Calculated properties

## monoclinic ZrO2, Ga_Zr–Ga_Zr center, charge -1, spin 1/2, about C1 symmetry, nucleus: Zr with 7 O at 2.03 to 2.29 Å, 2.2 Å from the atom with the most spin
r2SCAN on HSE06 geometries results
remark: this charge is never the stable one; the isotropic part is numerically unsure by about 3 MHz; the isotropic part lacks core polarization; in a test radical the isotropic part was over 25% off the all-electron value
isotropic hyperfine parameter a for zirconium-91: 2.72 MHz